Calculated properties

orthorhombic V₄W₃Al (space group Pmmm, orthorhombic) by r2SCAN meta-GGA → logarithmic volume derivative of the magnetic moment 11.6, bulk modulus 226 GPa
La2Ge (space group P-62m) by r2SCAN meta-GGA → ρλ along the worst axis 56.0 ×10⁻¹⁶ Ω m², current spin polarization 66 %
Rh2PtSn4 (space group R-3m) by r2SCAN meta-GGA → Drude plasma energy ħΩ_p 5.62 eV, rms Fermi velocity ⟨v_F²⟩^(1/2) 8.24 ×10⁵ m/s, resistivity–mean free path product (ρλ) 13.4 ×10⁻¹⁶ Ω m², lowest free-carrier plasma energy 3.67 eV, largest principal value of ωp 6.37 eV, ρλ product along the best axis 10.5 ×10⁻¹⁶ Ω m²
tetragonal V₂MoAu (space group P4/nmm, tetragonal) by r2SCAN meta-GGA → interband ε2 at 0.5 eV 80, interband ε2 at 0.75 eV 67, interband ε2 at 1 eV 60, interband ε2 at 1.25 eV 55, interband ε2 at 1.5 eV 47, interband ε2 at 2 eV 35